Computed values

Calculations on magnesium hexafluorostannate (MgSnF₆) (Fm3̄m, #225) with DFT (r2SCAN) yield a mean atomic volume of 15 Å3/atom.